DFT results

PBEsol run on Ir7Co (Fm-3m), substitutional Mn on the Co site (MnCo), substituted fraction x = 1/4 (remark: doubtful) finished: density of electronic states g(E) within roughly 0.4 eV on either side of the Fermi level = 0.996 states/eV per atom, spin polarisation near the Fermi level = -2.17 %, M_tot per cell = 5.546 μB, highest spin magnetic moment among all atomic sites = 2.656 μB
r2SCAN run on Ti2Ru3Ga (P-3m1), neutral Ru vacancy defect (VRu) (next to 3 Ga and 5 Ti), supercell size: 36 atoms finished: average outward movement of the atoms coordinating the defect site = -0.047 angstrom, displacement d_max of the most displaced host atom = 0.070 angstrom
HSE06 run on cubic titanium disulphide (Fd-3m), substitutional Hf on the Ti site (HfTi), substituted fraction x = 1/16 (remark: doubtful: it includes the strain energy of another functional's geometry) finished: energy of substitution = -0.84 eV
r2SCAN+rVV10 run on YCo2Zn10 (C2/m), neutral Zn vacancy defect (VZn) (14-fold site), supercell size: 26 atoms finished: density of electronic states g(E) within roughly 0.4 eV on either side of the Fermi level = 0.388 states/eV per atom, spin polarisation near the Fermi level = -7.79 %, M_tot per cell = 5.991 μB, highest spin magnetic moment among all atomic sites = 1.640 μB
HISS run on YRhPdIn (F-43m), (110) slab, 7.0 Å thick film finished: density of electronic states g(E) within roughly 0.2 eV on either side of the Fermi level = 0.540 states/eV per atom
r2SCAN run on Eu3Pt2 (R-3) finished: density of electronic states g(E) within roughly 0.4 eV on either side of the Fermi level = 3.649 states/eV per atom, spin polarisation near the Fermi level = 88.61 %, highest spin magnetic moment among all atomic sites = 6.892 μB
r2SCAN run on zincblende zinc polonide, substitutional Au on the Zn site (AuZn), substituted fraction x = 1/16 finished: lattice constant a = 6.329 angstrom, average bond length at the dopant site (4 nearest neighbors) = 2.794 angstrom, relative change in volume per atom = 0.171 %
HISS run on Y3Zn2Si4 (C2/m), neutral native Y interstitial (Y_i), supercell size: 27 atoms finished: density of electronic states g(E) within roughly 0.4 eV on either side of the Fermi level = 0.271 states/eV per atom
WC run on SrSeO3 (strontium selenite) (P2_1/m), (001) slab, 6.2 Å thick film (remark: doubtful: it includes the strain energy of another functional's geometry) finished: surface formation energy = 0.33 J m⁻²
PBEsol run on Sr2Pd4GeAs3 (P-4m2), neutral Sr vacancy defect (VSr), supercell size: 30 atoms finished: density of electronic states g(E) within roughly 0.4 eV on either side of the Fermi level = 0.534 states/eV per atom
PBEsol run on SrZnAsF, (100)-oriented film, ca. 8 Å thick, outermost arsenic exchanged for phosphorus finished: E_vac − E_CBM = 2.49 eV
r2SCAN run on In4GaAs5 (R3m), (11-20) surface, 8.5 Å film finished: average nearest-neighbor distance ⟨d_NN⟩ = 2.570 angstrom, vertical distance between the film's topmost and bottommost nuclei = 7.085 angstrom, shortest interatomic distance d_min = 2.426 angstrom